Calculated properties

HBO₂ (space group Pna2₁)
functional: r2SCAN, of the electrons alone, at long wavelengths
birefringence: 0.029
refr. index: 1.658
measured: HBO2 (phase not stated): refractive index = 1.619 (at 589 nm)

BeAl3As3Se (space group Pmn21)
functional: HSEsol, of the electrons alone, at long wavelengths
birefringence: 0.055
refr. index: 2.769

SrSi₂O₅ (space group Pnma)
functional: r2SCAN, of the electrons alone, at long wavelengths
birefringence: 0.021
refr. index: 1.616

Hg8Mo3O13 (space group P-1)
functional: r2SCAN, of the electrons alone, at long wavelengths
birefringence: 0.701
refr. index: 2.561

LiTaSF₄ (space group P4/nmm)
functional: r2SCANh, of the electrons alone, at long wavelengths
birefringence: 0.398
refr. index: 1.625

SrAc₂O₄ (space group I4̄2d)
functional: r2SCAN, of the electrons alone, at long wavelengths
birefringence: 0.005
refr. index: 2.076

Zn₃Te₂S (space group Cc)
functional: r2SCANh, of the electrons alone, at long wavelengths
birefringence: 0.011
refr. index: 2.603

CaTa₂O₆ (space group P3̄1m)
functional: r2SCANh, of the electrons alone, at long wavelengths
birefringence: 0.307
refr. index: 1.949

GaVO4 (space group Cmcm)
functional: r2SCAN+U, of the electrons alone, at long wavelengths
birefringence: 0.094
refr. index: 2.034

Sr2B6O11 (space group P2/c)
functional: r2SCAN, of the electrons alone, at long wavelengths
birefringence: 0.079
refr. index: 1.522

ZnWO3F2 (space group C2/m)
functional: r2SCANh, of the electrons alone, at long wavelengths
birefringence: 0.113
refr. index: 1.758

V₂Mo₃O₁₄ (space group Pna2₁)
functional: r2SCAN+U, of the electrons alone, at long wavelengths
birefringence: 0.094
refr. index: 2.289

BeZnP4 (space group P41)
functional: r2SCANh, of the electrons alone, at long wavelengths
birefringence: 0.125
refr. index: 2.874

MgCdSi₂P₄ (space group Pc)
functional: HSEsol, of the electrons alone, at long wavelengths
birefringence: 0.041
refr. index: 2.876

Al6WO12 (space group R-3)
functional: r2SCAN, of the electrons alone, at long wavelengths
birefringence: 0.008
refr. index: 1.962

Hg₃CdGa₂S₂Cl₆ (space group P1̄)
functional: HSEsol, of the electrons alone, at long wavelengths
birefringence: 0.490
refr. index: 2.087